Calculated properties

r²SCAN+rVV10 gives the band of the bend of SiH bonded to three Si (8 modes per cell) at the reacting site before the step Si-H* + RuCp2 → Si-Ru(C5H5)* + CpH on Si(100)-(2×1):H with one H bonded to each Si of every dimer (1.2 nm² supercell) an ω_harm (lowest mode of the band) of 609 cm^-1 and a highest harmonic frequency in the band of 626 cm^-1.

r²SCAN+rVV10 predicts that the band of the rock of CH3 bonded to Si (the 2nd highest in wavenumber of 3 such; 2 modes per cell) at the reacting site after the step N-H* + SiMe3(NMe2) → N-SiMe3* + HNMe2 on α-cristobalite SiO2(101) slab bearing 4.9 NH2 per square nanometer of surface (1.6 nm² supercell) (remark: such values missed their lab check in r2SCAN+rVV10; one of several forms of this termination; the product may have lower forms) has an ω_harm (lowest mode of the band) of 759 cm^-1 and a highest harmonic frequency in the band of 785 cm^-1.